Simulation summary

formula; symmetry; system; functional; remark; result
Zr2Ti2CN3; R3m; uniaxial [0001] strain of +2.4%, laterally clamped; GGA-PBEsol; -; "density of states N(E) averaged over approximately EF ± 0.2 eV 0.346 states/eV per atom; energy relative to the unstrained structure 8.695 meV atom⁻¹; axial stress under uniaxial loading (tensile positive) 10.90 GPa"
Si3Se4; C2/m; -; LDA; -; density of states N(E) averaged over approximately EF ± 0.2 eV 0.309 states/eV per atom
Zr6CuSn; Pm-3; +2% uniaxial strain parallel to [111]; LDA; -; density of states N(E) averaged over approximately EF ± 0.2 eV 0.754 states/eV per atom
V3Ag2; I4/mmm; -; HISS; -; density of states N(E) averaged over approximately EF ± 0.2 eV 0.390 states/eV per atom
TaRuCoGa; F-43m; -; HISS; -; "density of states N(E) averaged over approximately EF ± 0.2 eV 0.229 states/eV per atom; spin polarization around the Fermi energy 100 %; maximum local spin moment 1.573 μ_B"
TaNb2S3Se3; P3m1; -; r2SCAN+SOC; -; density of states N(E) averaged over approximately EF ± 0.2 eV 0.606 states/eV per atom
Ta5W3; R32; -; HSE; -; density of states N(E) averaged over approximately EF ± 0.2 eV 0.688 states/eV per atom
AgCu2Ga5; Cm; constrained to the AgCu2Al5 lattice; SOGGA; -; density of states N(E) averaged over approximately EF ± 0.2 eV 0.308 states/eV per atom
Ba2Mo2PO5; P4/mmm; -; HSE; -; "density of states N(E) averaged over approximately EF ± 0.2 eV 0.199 states/eV per atom; isotropic shear modulus μ (Hill approximation) 93.11 GPa; VRH Young's modulus 237.1 GPa; elastic stiffness constant C11 298.3 GPa; elastic stiffness constant C12 152.8 GPa; elastic stiffness constant C13 78.80 GPa"
Ca2La2Pd2CuAg; Cm; at a pressure of 1.5 GPa; HSE; -; density of states N(E) averaged over approximately EF ± 0.2 eV 0.559 states/eV per atom
MgCo2; Fd-3m; spins parallel; PBEsol+SOC; -; "density of states N(E) averaged over approximately EF ± 0.2 eV 1.286 states/eV per atom; maximum local spin moment 1.450 μ_B; magnitude of the largest atomic orbital magnetic moment 0.080 μ_B"
CsHg4Bi3; P4/mmm; -; LAK; doubtful; density of states N(E) averaged over approximately EF ± 0.2 eV 0.451 states/eV per atom